{"formula": "(EtCp)Ir(CHD)/CH3OH thermal ALD process for Ir on Ir(211)", "case": "doses: 10 Pa for 2 s then 100 Pa for 10 s, with 5 s purges, chd: 1,3-cyclohexadiene", "xc": "a mean-field microkinetic model on optB88-vdW//rev-vdW-DF2 (worse than guessing on published processes)", "remark": "this model missed its lab check; every site acts as a step edge in the model; the precursor already loosens a ligand as it lands; the model has no sink for the precursor's carbon, so any that stays limits growth; no growth of Ir, with solid C favoured; that may be false, as this functional puts deposition too far uphill; not yet steady; a gap in growth may be false, as a full layer can jam in the model", "net Ir growth per cycle (200 °C) [atoms/nm²]": 0.030}
{"formula": "gas-phase dissociation YCp2(SiH3)⁻ → YCp2 + SiH3⁻", "xc": "ωB97M-V//ωB97X-D3(BJ)", "remark": "not checked against measurements", "dissociation energy at 0 K [eV]": 1.98}
{"formula": "a single W adatom at a B step (with a triangular microfacet) of Al(111)", "xc": "GGA-PBEsol", "remark": "the same calculation in r2SCAN+rVV10 missed its lab check on barriers; the adatom is metastable, as it's lower once it enters or rearranges the surface; it may sink or react before it hops", "hopping barrier on the upper terrace [eV]": 0.277, "barrier for descending the step by a hop, from its upper edge [eV]": 0.905, "Ehrlich-Schwoebel barrier by a hop (descent saddle less terrace saddle) [eV]": 0.618, "barrier for descending the step by exchange, from its upper edge [eV]": 0.033, "Ehrlich-Schwoebel barrier by exchange (descent saddle less terrace saddle) [eV]": -0.253}
{"formula": "the reaction Rh(EtCp)(chd)* → Rh(EtCp)* + chd* on Rh(211) precovered with 1.1 (EtCp) per nm²", "case": "1.78 nm² cell, chd: 1,3-cyclohexadiene", "xc": "harmonic transition-state theory on r2SCAN+rVV10//rev-vdW-DF2", "remark": "the same calculation in rev-vdW-DF2 missed its lab check on clean surfaces' barriers; DFT didn't follow the whole path; the slab's lower magnetic state isn't used; may be too fast, as any rise to the separated fragments isn't counted", "log10 of the reaction probability per collision from the gas (300 °C, if the layer doesn't block it)": 0.0}